* P_Al substitutional defect at the RuAl(110)/Ti(0001) coincidence-lattice interface, one solute atom per 1.26 nm², with Ti strained -2.2% and -4.2% to fit a 10:18 surface-cell match at 5.3° rotation: DFT-r2SCAN (remark: not checked against measurements; an idealized interface, with no sites tried inside the Ti; the conductor would break within itself first) free-surface segregation energy from a substitutional site in bulk RuAl (negative if bound) (solute on the RuAl fracture surface) -0.70 eV
* Ti substituting for Al at the coincidence interface of RuAl(110) with Ti-terminated TiN(111), area per solute 1.64 nm², supercell with 13:21 surface cells, rotation angle 11.3°, in-plane strains in TiN of 1.7% and -1.2%: DFT-r2SCAN (remark: not checked against measurements; an idealized interface, with no sites tried inside the TiN; the conductor would break within itself first) free-surface segregation energy from a substitutional site in bulk RuAl (negative if bound) (solute on the RuAl fracture surface) -0.07 eV